Simulation summary

beta-tin-type InSb, (100) face, 11.9 Å film by r2SCAN (remark: doubtful) → density of states at the Fermi level 0.413 states/eV per atom
NiSi in Pmmn, (010) surface, 4.9 Å film by AM05 → density of states at the Fermi level 0.503 states/eV per atom
Co in Fm3̄m, (111) face, 4.0 Å film by WC → density of states at the Fermi level 0.738 states/eV per atom, spin polarisation near the Fermi level -57.05 %, largest spin moment on one atom 1.716 μB
TaSi₂, (001)-cut slab, about 8 Å thick, with Ge for the outermost Si by PBE+SOC → density of states at the Fermi level 0.610 states/eV per atom